Computed values

β-Si$_3$N$_4$(10-10) functionalized with NH$_2$ at 4.5/nm² and NH at 4.5/nm², band of the bend of NH bonded to two Si (mixed with the antisymmetric Si-N stretch of NH bonded to two Si; 5 modes per cell) at the reacting site after the step N-H* + HfCl4 → N-HfCl3* + HCl, supercell cross-section 1.3 nm² by r2SCAN+rVV10 (remark: such values missed their lab check in r2SCAN+rVV10; the product may have lower forms) → mean harmonic wavenumber weighted by IR intensity 1166 1/cm, harmonic wavenumber after deuteration (H → D) 988 1/cm
hafnon (hafnium silicate), Al–La complex (Al$_{\mathrm{Si}}$–La$_{\mathrm{Hf}}$), charge -1, spin 1/2, about C1 symmetry, nucleus: La with 8 O at 2.30 to 2.48 Å, part of the defect, 4.8 Å from the atom with the most spin by DD-PBE0 on HSE06 geometries (remark: the isotropic part lacks core polarization) → isotropic hyperfine constant a$_{iso}$ of ¹³⁹La 27.6 MHz, b(¹³⁹La) (A∥ = a$_{iso}$ + 2b) 11.0 MHz
hafnium (P6$_3$/mmc, #194), one fluorine atom captured by a single vacancy, fluorine with 3 Hf in its first coordination shell by r2SCAN → Bader charge on F -0.85 e, volume of the F atom's Bader basin 11.5 Å³
amorphous Ga-Zn mixed oxide with a molar Ga-to-Zn ratio of 1:5, Zn atom (bonded to 4 O; 3.37 Å from the defect) at an O vacancy (charge 0; the missing O was bonded to 2 Ga and 1 Zn; nearest metals Ga at 1.6 Å, Ga at 1.8 Å, Zn at 2.5 Å, Zn at 3.0 Å and Zn at 3.4 Å) by r2SCAN (remark: not checked against measurements; a learned potential made the glass; with the core hole its sign may differ) → ΔE$_B$(Zn 1s, initial state) with respect to the pristine-film Zn average -0.35 eV, ΔE$_B$(Zn 1s, initial state) with respect to the same site in the defect-free cell 0.08 eV
anosovite-type tantalum(V) nitride, Ba substitutional on Ta, 4c Wyckoff site, 6 N neighbors, mean distance 2.08 Å by r2SCAN → Ba–N nearest-neighbour bond length for charge +1 2.61 Å, displacement of Ba from the lattice site in charge state +1 0.85 Å, Ba–N nearest-neighbour bond length for charge -1 2.41 Å, displacement of Ba from the lattice site in charge state -1 1.80 Å, Ba–N nearest-neighbour bond length for charge -3 2.42 Å, displacement of Ba from the lattice site in charge state -3 2.03 Å
H-covered In0.5Ga0.5P(001)-2×2, band of the Zn-C stretch of CH3 bonded to Zn (one mode per cell) at the reacting site after the step Zn(CH3)2(g) + H* → ZnCH3* + CH4(g) (at a surface P atom; with one H on each dimer), 1.3 nm² cell by PBEsol (remark: not checked against measurements; the product may have lower forms; rough, from few k-points) → infrared intensity per cell, sum of the two in-plane polarizations 8.1 km/mol
Sb(N(CH$_3$)$_2$)3 + BH$_3$ → SbH(N(CH$_3$)$_2$)2 + BH$_2$N(CH$_3$)$_2$ (gas phase) by transition-state theory with Eckart tunneling on PBE0-D3(BJ)//ωB97X-D3(BJ) (remark: not checked against measurements; in ωB97M-V at 300 °C it's limited by collisions, so only an upper bound; overstated, as the saddle lies below the reactants) → log10 of the high-pressure-limit rate constant (cm³ molecule⁻¹ s⁻¹) at 100 °C -9.2, log10 of the high-pressure-limit rate constant (cm³ molecule⁻¹ s⁻¹) at 200 °C -9.2, log10 of the high-pressure-limit rate constant (cm³ molecule⁻¹ s⁻¹) at 300 °C -9.1, log10 of the high-pressure-limit rate constant (cm³ molecule⁻¹ s⁻¹) at 400 °C -9.1
O vacancy with 2 La in place of 2 Hf beside it near the interface of amorphous HfO2 on monolayer MoS2, 1.1 angstroms inside the HfO$_2$ (amorphous) from interface 1 by HISS (remark: one site in one model; the defect moves or rebonds away from this site; a lower structure may be missing; a nearby site is lower; a lower state of another sort isn't counted; a hybrid's energy for a metal is a doubtful reference; not checked against measurements) → passivation reaction energy (negative if exothermic) exchanging atoms with double hcp La and hcp Hf (Fermi level at mid-gap of monolayer MoS2) 3.25 eV
alpha-aluminum oxide, Zn–Zr complex (Zn$_{\mathrm{Al}}$–Zr$_{\mathrm{Al}}$), most stable configuration of each charge state by DD-r2SCAN (remark: not checked against measurements) → Ω$_{rel}$ at q = 0 15.8 Å³, formation energy sensitivity to equibiaxial tensile strain in the (001) plane for the defect with charge 0, ∂E$_{form}$/∂ε -490 meV/%, dE_f/dε (uniaxial stress ∥ [100], tensile ε > 0, q = 0) -173 meV/%
In_3/m-HfO$_2$(-111) with 2.3 terminal OH/nm² and 2.3 bridging OH/nm², putative global minimum, unreacted with the surface by PBEsol (remark: the same calculation in r2SCAN+rVV10 missed its lab check) → per-atom dissociation energy of the supported cluster into isolated adatoms 0.31 eV, adatom detachment energy (one atom, final state an isolated adatom) 0.45 eV, cluster binding energy per atom with respect to atoms in vacuum (> 0 if bound) 1.72 eV
amorphous InGaZnO4 of low density (5.24 g/cm³), O atom (of a hydroxyl; neighbours In at 2.20 Å (which has 6 O), In at 2.22 Å (6 O), In at 2.22 Å (6 O); H at 0.982 Å; 0.98 Å from the defect) at interstitial H (charge +1; as a hydroxyl; nearest metals Zn at 2.4 Å, Zn at 2.4 Å, In at 2.7 Å, In at 2.7 Å and In at 2.7 Å) by r2SCAN with a full core hole (remark: such values missed their lab check; a learned potential made the glass) → O K-edge XANES onset shift (same atom, with defect minus without) 2.25 eV, O K-edge absorption centroid shift relative to the same atom without the defect 1.42 eV
amorphous La2Hf2O7, reaction Hf-O + HF → Hf-F + H-O of one molecule with one Hf-O bond, at one 2.03 Å bond picked for a low transition state, with the attacked Hf bonded to 6 O, and the leaving O to 1 Hf and 3 La at angles of 87°, 95° and 96° to the bond by r2SCAN+rVV10 (remark: this method missed its lab check on reaction energies; a learned potential made the glass; other bonds change too; the search is unsure in glasses with a metal; the molecule falls apart with no barrier; the attacked bond doesn't fully break; the energy may include a settling of the glass) → reaction Gibbs energy at 25 °C and 1 bar partial pressure of each gas -0.96 eV, reaction Gibbs energy at 400 °C and 1 bar partial pressure of each gas -0.39 eV, reaction Gibbs energy at 900 °C and 1 bar partial pressure of each gas 0.35 eV
otherwise clean Si(001)-2×1 with one C atom substituted at the nearest equivalent top-layer site that is not bonded to the site, reaction PH2* → PH* + H* (decomposition of an adsorbed fragment; the group's H moves to a surface Si atom that is two bonds from its site) at the two atoms of one dimer (Si-PH2 and Si-H), periodic surface cell, 2.36 nm² by r2SCAN+rVV10 (remark: not checked against measurements; a bare dimer is flat rather than buckled in some state) → reaction energy (negative = exothermic) 0.18 eV, reaction energy to the product, at the best site found -0.52 eV
interstitial N in the subsurface region of the Si-terminated C49 TiSi$_2$(021) surface, axes a < c < b, the most weakly bound atom of an adsorbed layer of 9.8 N atoms/nm² (8 per cell), with the others left on the surface, most stable site 2.37 to 4.73 Å deep by rev-vdW-DF2 (remark: the real surface would probably be partly covered by its own adatoms; the layer reconstructs the surface, and other reconstructions may be lower) → Δz of N from the topmost clean-surface atoms (positive outward) -3.06 Å, distance from the nitrogen atom to its nearest silicon neighbor 1.79 Å, distance from the nitrogen atom to its nearest titanium neighbor 2.07 Å, r(N···N) to the closest other N in the layer 3.87 Å, Bader charge on N -2.03 e
adsorbate-free Ni(111) surface, ordered monolayer of the alkyne C20H38 (R-C≡CH → RCC* + ½ H2, R = octadecyl), surface density 4.81 molecules per nm², 1 in each cell by BEEF-vdW on rev-vdW-DF2 geometries (remark: not checked against measurements; uncertain by about 0.2 μB) → change in the ferromagnetic slab's spin magnetic moment on monolayer formation -1.2 μB per molecule
diffusion of Y along the (10-12)[1-210] symmetric tilt GB in hcp Ru by r2SCAN (remark: this method missed its lab check) → energy of Y in the substitutional position above its ground-state configuration there 0.00 eV, excess energy of the Y_Ru–V_Ru defect complex over the most favorable Y state there 0.88 eV
gallium nitride, Li–H complex (Li$_{\mathrm{Ga}}$–H$_{\mathrm{i}}$), charge 0, spin 1/2, about Cs symmetry, nucleus: H with 1 N at 1.01 Å and 1 Li at 1.90 Å, part of the defect, 2.82 Å from the atom with the most spin by DD-PBE0 on HSE06 geometries → isotropic hyperfine constant a of the ¹H nucleus 0.39 MHz, axial component b of the ¹H hyperfine tensor (with A∥ = a + 2b) 2.99 MHz, integrated spin magnetization in the atom's Voronoi volume 0.002 electrons
amorphous mixed oxide of indium, gallium and zinc in the atomic proportions 5:1:3, O atom (bonded to 2 Ga and 2 Zn at 1.88 to 2.04 Å), quenched sample no. 6, free of defects by LAK on r2SCAN geometries (remark: such values missed their lab check; a learned potential made the glass) → ¹⁷O quadrupole coupling C_Q (eQV_zz/h) 1.57 MHz
AlN(0001) with 3/4 ML of F (1 ML = one per top-layer Al atom), surface Al atom (bonded to 3 N and F; 1.8 Å below the adsorbate-free surface's top heavy atom) beside reacted SiH2Cl2 (split into ClH2Si (on Al and F) and Cl (on Al)), θ = 1.00 nm⁻² by r2SCAN ΔSCF on r2SCAN+rVV10 geometries (remark: its lab check passed, but had no case like this; the slab has an unscreened polarization field; the slab's own field lowers the top's lines by roughly 0.55 eV against the substrate's; its calibration, in a metal, may not carry over; other products may be lower) → Al 2p3/2 BE (vs. E$_{vac}$ of the adsorbate-free surface, one-point calibration to experiment) 80.90 eV
bare aluminum (111) substrate, band of the skeletal bend at C bonded to Mo and O (mixed with the skeletal bend at Mo bonded to three Al and five C; the 3rd highest in wavenumber of 4 such; 2 modes per cell) at the reacting site after the step Mo(CO)6 → Mo(CO)5* + CO*, supercell cross-section 1.1 nm² by r2SCAN+rVV10 (remark: the product may have lower forms) → fraction of the band's vibrational character from the assigned motion 66 %
Si vacancy near the interface of nitrided SiO2 on Si0.75Ge0.25(110) strained to Si, 2.7 Å from interface 1 on the Si$_{0.75}$Ge$_{0.25}$ side, at a site with 2 Ge and 2 Si nearest neighbours by TASK (remark: one site in one model; a nearby site is lower; a lower state of another sort isn't counted; the defect moves or rebonds away from this site; includes a wider rearrangement of the stack; its rebonding leaves an atom further out short of a bond; not converged with the cell's size; the same calculation in HSE06 missed its lab check) → effective correlation energy U (negative for negative-U behavior), charge state +1 0.40 eV, effective correlation energy U (negative for negative-U behavior), charge state 0 0.78 eV
α-cristobalite SiO2(101) with 4.9 single silanols per nm², C atom (in C4H10AlO3; bonded to 2 H, O and C) of the adsorbed product of the step O-AlEt2* + O3 → O-AlEt(CH2CH2-OOOH)* (earlier: AlEt3 monomer binds at O-H and loses Et as C2H6), coverage 0.61 per nm² by HSE06 ΔSCF on r2SCAN+rVV10 geometries (remark: its lab check passed, but had no case like this; the product may have lower forms) → C 1s BE (vs. E$_{vac}$ of the adsorbate-free surface, one-point calibration to experiment) 291.67 eV
gaseous Ni((CH3)3CNH)Cp by r2SCAN-D4//ωB97X-D3(BJ) (remark: the singlet is spin-contaminated, so the true gap may be twice this) → E$_S$ − E$_T$ 25.9 kJ mol⁻¹
amorphous ZrO2 between Pt(111) electrodes, O atom (bonded to 3 Zr at 2.10 to 2.17 Å; 3.0 Å into the amorphous ZrO2 from the electrode's outer plane) in a stack by PBEsol ΔSCF on r2SCAN geometries (remark: atoms' shifts narrowly missed their lab check; one small model of the interface; the shift's zero is unsure by a few tenths of an eV) → ΔBE(O 1s) vs. the mean in amorphous ZrO$_2$ at 3–5.5 Å from the metal 0.25 eV, initial-state O 1s CLS relative to the average line 3 to 5.5 Å into the amorphous ZrO$_2$ from the metal 0.23 eV, final-state screening component of the O 1s XPS shift relative to the mean line 3–5.5 Å into the amorphous ZrO$_2$ from the metal 0.02 eV